First-principles data

Formula; Space group; Case; Method; Strain energy [meV atom⁻¹]; Axial stress under uniaxial loading (tensile positive) [GPa]
ordered W0.75Mo0.25S2; P-6m2; +0.5% uniaxial strain along [1-100]; GFN1-xTB (tight binding); 0.242; 0.892